| crystal | symmetry | functional | result |
|---|---|---|---|
| Bi1 Ge1 Te2 Y4 | P2/m, No. 10 | r2SCAN+rVV10 | (ρλ)_max (worst transport axis) 30.7 ×10⁻¹⁶ Ω m² |
| C1 Ru2 Sc1 Si1 | Cmcm, No. 63 | r2SCAN | (ρλ)_max (worst transport axis) 18.5 ×10⁻¹⁶ Ω m² |
| Co2 Ir1 Ni5 | Immm, No. 71 | r2SCAN | (ρλ)_max (worst transport axis) 11.5 ×10⁻¹⁶ Ω m²; degree of transport spin polarisation 43 % |
| Cl3 Rh1 Sr4 | P2/c, No. 13 | r2SCAN+rVV10 | (ρλ)_max (worst transport axis) 452 ×10⁻¹⁶ Ω m² |